DFT results

r2SCAN+rVV10 predicts that (P, Li) co-doped anatase TiO₂ (3 P_Ti + 1 Li_Ti in 16 f.u.) (most stable configuration found, fully relaxed cell, P1 symmetry) (remark: not checked against measurements) has a maximum O displacement from the ideal position of 0.78 Å.
r2SCAN+rVV10 predicts that SrZrO₃ (perovskite, 8 f.u. cell, 1 Na in place of Sr, 1 F in place of O) (unstressed, most stable arrangement identified, Pm space group) (remark: not checked against measurements) has a maximum O displacement from the ideal position of 0.56 Å and a maximum F displacement from the ideal position of 0.59 Å.